Calculated properties

1. amorphous SiO₂ with 4.1×10¹⁴ OH/cm², inhibitor layer of FC6H4NH2 (bound by FC6H4NH2 + OH* → C6H5NF* + H2O), 1.45 nm² periodic slab model: rev-vdW-DF2//r²SCAN+rVV10 (remark: r2SCAN+rVV10 missed its lab check on layers' densities and losses; one patch of a glass that a learned potential made; the full layer is unfavourable at 200 °C and 100 Pa; the slab has a lower form; this layer may not form) saturation density of molecules, until sites are exhausted or further molecules bind over 0.6 eV more weakly than the first 3.4 molecules per nm²